Computed values

BaIrNiCu (R3m), Co substituting for Ir, 1 in 8 by DFT-PBEsol => substitutional energy 0.78 eV
zircon-type ZrSiO$_{4}$, Ag on the Zr site (Ag$_\text{Zr}$), sublattice concentration 1/6 by DFT-PBEsol => substitutional energy 14.12 eV
Sc4Ru2GaSn (R-3m), Pb substituting for Sn, 1 in 4 by DFT (LDA) (remark: doubtful: it includes the strain energy of another functional's geometry) => substitutional energy 0.78 eV
In2Al5Sb7 (I-4m2), Si substituting for Al (site 3 of 3), 1 in 10 by PET-OMAD-S (machine-learned potential) => substitutional energy 0.89 eV
Sc2InSe (R-3m), Ge substituting for In, 1 in 7 by DFT-r2SCAN => substitutional energy -0.73 eV
rhombohedral In$_{3}$Te$_{4}$ (R$\bar{3}$m, rhombohedral), Ti on the In site (Ti$_\text{In}$) (site 2 of 2), sublattice concentration 1/12 by rev-vdW-DF2 (remark: doubtful: it includes the strain energy of another functional's geometry) => substitutional energy -0.73 eV
hexagonal HfZrAsP (P6$_{3}$mc, hexagonal), Ti on the Zr site (Ti$_\text{Zr}$), sublattice concentration 1/8 by optB88-vdW (remark: doubtful: it includes the strain energy of another functional's geometry) => substitutional energy 0.68 eV
HfZrS$_{2}$Te$_{2}$, Ti on the Hf site (Ti$_\text{Hf}$) in a sheet, sublattice concentration 1/6 by DFT-PBEsol => substitutional energy 0.51 eV
La2Ag4ZnAl3 (C222), Si substituting for Al (4-fold site), 1 in 9 by DFT-r2SCAN => substitutional energy -0.05 eV
orthorhombic ScIn$_{2}$AlN$_{4}$ (Amm2, orthorhombic), Zr on the Sc site (Zr$_\text{Sc}$), sublattice concentration 1/4 by DFT-PBEsol => substitutional energy 0.70 eV
3R-GaSe, Sc on the Ga site (Sc$_\text{Ga}$) (site 2 of 2), sublattice concentration 1/14 by vdW-DF-C09 (remark: doubtful: it includes the strain energy of another functional's geometry) => substitutional energy -1.02 eV
Ga8N5P3 (P3m1), As substituting for N (site 1 of 5), 1 in 15 by mBEEF (remark: doubtful: it includes the strain energy of another functional's geometry) => substitutional energy 0.45 eV